## NbRh4In3 [I4/mmm]
DFT (r2SCAN) results
density of electronic states at ε_F: 0.21 per eV per atom

## Sc3HgO [Pm-3m]
DFT (r2SCAN) results
density of electronic states at ε_F: 0.44 per eV per atom

## Zr4RhN2 [Cmcm]
DFT (r2SCAN) results
density of electronic states at ε_F: 0.45 per eV per atom

## Ti5MoMn4 [P4/mmm]
DFT (r2SCAN) results
density of electronic states at ε_F: 1.19 per eV per atom

## Sr3Ag3Zn2 [Cmcm]
DFT (r2SCAN) results
density of electronic states at ε_F: 0.55 per eV per atom

## Rh3Bi12Cl2 [Fddd]
r2SCAN+rVV10 results
density of electronic states at ε_F: 0.084 per eV per atom

## ordered In0.5Ga0.5Sn [P4/mmm]
DFT (r2SCAN) results
density of electronic states at ε_F: 0.47 per eV per atom

## CaCoRuSi2 [I-4m2]
DFT (r2SCAN) results
density of electronic states at ε_F: 0.55 per eV per atom

## EuNi2Ga3 [Cmcm]
DFT (r2SCAN) results
density of electronic states at ε_F: 0.59 per eV per atom

## TiPd3Cu [Cmcm]
DFT (r2SCAN) results
density of electronic states at ε_F: 0.40 per eV per atom

## SrIrGa3Al [Pmma]
DFT (r2SCAN) results
density of electronic states at ε_F: 0.24 per eV per atom

## SrRh2GeAs [I4mm]
DFT (r2SCAN) results
density of electronic states at ε_F: 0.52 per eV per atom